First-principles data

compound & space group & system & method & remark & total magnetic moment per atom [μB per atom] & lab value \\
\hline
orthorhombic MnFe₂Ni & Pmmm, no. 47 & - & r²SCAN & - & 2.4 & - \\
B2 CoFe & Pm3̄m, no. 221 & at 4.5 GPa & r2SCAN+rVV10 & - & 2.4 & CoFe (CsCl type (B2), Pm-3m) at ambient pressure: saturation moment per atom = 2.35 μB (atomically ordered) \\
PrBiS2Cl2 & P4mm & - & HSE06 & - & 0.3 & - \\
tetragonal Rh₂Cu & I4/mcm, no. 140 & +1.5% (100) biaxial strain & PBE & - & 0.6 & - \\
titanium tribromide & - & 2D form & WC & - & 0.2 & - \\
orthorhombic samarium barium copper oxide & Pmmm, no. 47 & -1% (001) biaxial strain & PBEsol & - & 0.3 & - \\
NaMnO2 & P-1 & - & B3LYP & - & 0.0 & - \\
TiCr3O6 & R3 & +3% shear strain between [1-100] and [0001] & LDA & - & 0.2 & - \\
hexagonal GeNi₄O₇ & P6₃, no. 173 & - & PBE+U & - & 0.0 & - \\
tetragonal MnPt₅Ni₆ & P4/mmm, no. 123 & -1% (001) biaxial strain & PBEsol & - & 0.7 & - \\
MnPS3 & C2/m & +1.5% uniaxial strain along [010] & PBE0 & - & 0.0 & - \\
cubic MnPtAs & F4̄3m, no. 216 & - & LDA & - & 1.3 & - \\
cubic Ni₂VSb & Fm3̄m, no. 225 & keeping the Ni₂MnSb lattice & WC & - & 0.4 & - \\
rhombohedral cobalt monogermanide & R3̄m, no. 166 & - & PBEsol & - & 0.1 & - \\
tetragonal Nb₂MnB₂ & P4/mbm, no. 127 & magnetic ordering: ferromagnetic & TPSS & - & 0.1 & - \\
hexagonal BiVS₄ & P6̄m2, no. 187 & - & LDA & - & 0.1 & - \\
cubic Fe₂CoNi & Fm3̄m, no. 225 & - & vdW-DF-cx & - & 2.0 & - \\
cubic Ba₂OsInO₆ & Fm3̄m, no. 225 & - & LDA & not the ground state & 0.3 & - \\
LaCrO3 & Pnma & spins alternating (110) planes & r2SCAN+rVV10 & - & 0.0 & - \\
tetragonal CaMnO₂ & I4₁/amd, no. 141 & - & LDA (VWN) & - & 0.0 & - \\
MnFe5 & P-3m1 & +1.5% biaxial strain in the (0001) plane, other dimensions held & r²SCAN & - & 2.7 & - \\
Ag2PtV3O8 & Cmc21 & - & r²SCAN & - & 0.4 & - \\
NbMoCo6 & P4/mmm & - & PBEsol & - & 0.0 & - \\
CoAgInSb & Pmn21 & - & PBE & - & 0.1 & - \\
orthorhombic IrWO₅ & Amm2, no. 38 & -0.8% (001) biaxial strain & PBE & - & 0.0 & - \\
VS2 & - & sheet & LDA & - & 0.1 & - \\
rhombohedral Ti₂Co₃Ag & R3̄m, no. 166 & - & revTPSS & doubtful & 0.4 & - \\
γ-HMnO₂ & P2₁/c, no. 14 & [100]–[010] shear strain: +0.75% & PBE & - & 0.0 & - \\
trigonal Re₂Se₃Te & P3m1, no. 156 & - & PW91 & - & 0.0 & - \\
cubic V₄GeS₈ & - & - & PBE & - & 0.3 & - \\
FePd & R-3m & -2% biaxial strain in the (0001) plane & PBE & - & 1.6 & unstrained FePd (disordered fcc, Fm-3m): saturation moment per atom = 1.5 μB (298 K, atomically disordered) \\
orthorhombic PtNi₅ & Pmmm, no. 47 & ε_[001] = -1%, uniaxial & PBEsol & - & 0.6 & - \\